First-principles data

Crystal; Symmetry; Case; Theory; Remark; Result
Ge8Ti3W; Amm2; -; r²SCAN; -; "D_calc 7.747 g/cm3; average nearest-neighbor distance ⟨dNN⟩ 2.581 Å; length of lattice vector a 7.204 Å; b 3.633 Å; c 14.88 Å; ⟨dNN⟩ (Ge site, 12-fold coordination) 2.920 Å"
F14Na2NiV2; C2/m; -; PBE+U; -; calculated E_CBM − E_VBM over the mesh k-points only (may exceed the true Eg, taken as 0 if below 0.1 eV) 0.18 eV
Ag3SBr; R3; -; r²SCAN; doubtful; ⟨dNN⟩ (Br site, 6-fold coordination) 3.044 Å
CGe3Sn4; P-43m; -; PET-MAD-S 1.6 (machine-learned potential); -; bulk modulus B 65 GPa
Si3H; P-3m1; +1% biaxial strain in the (0001) plane; LDA; without LO-TO splitting; ω_max(Γ) 2163 cm^-1
AlBN2; R3m; -; PET-OMAD-S (machine-learned potential); -; volume per atom 8.2 Å³ per atom
Cd2S2SeZn; P3m1; +1.5% biaxial strain in the (0001) plane; PBEsol; -; electron effective mass 0.10 mₑ
AlGa5N5P; P3m1; at 16 GPa; PET-OMAD-S (machine-learned potential); -; volume per atom 11.4 Å³ per atom